First-principles data

r2SCAN gives Ge-site Sb (next to 4 Pt) in Ti4Pt3NiGe4 in #38 (1 in every 8 substituted) a ΔE_sub of 0.9 eV.
PET-OMat-S (machine-learned potential) gives Na-site Mg in sodium hexafluorobismuthate (NaBiF6) in #148 (1 in every 4 substituted) a ΔE_sub of -3.0 eV.